free-standing 2H-WS2 monolayer with Si at the W site | r2SCAN+rVV10 + SOC (remark: such values missed their lab check) | (1+/0) donor level above the valence band: -0.18 eV | donor ionization energy (1+/0): 1.89 eV | position of the +1/0 defect transition level relative to E_vac: -5.90 eV | acceptor ionization energy (0/1-): 0.90 eV | (0/1-) acceptor level below the conduction band: 0.81 eV | position of the 0/-1 defect transition level relative to E_vac: -4.82 eV
clean Si(001)-(2×1) under +3.0% biaxial strain, reaction Al (adatom) + Si (top layer) → Al (top layer) + Si (adatom) (an adatom's exchange into the top layer), surface supercell of 2.51 nm² | RPBE//r2SCAN+rVV10 (remark: not checked against measurements; a bare dimer is flat rather than buckled in some state; its electronic state is in doubt; on this stretched face a flat dimer may be lower) | ΔE_rxn: 0.42 eV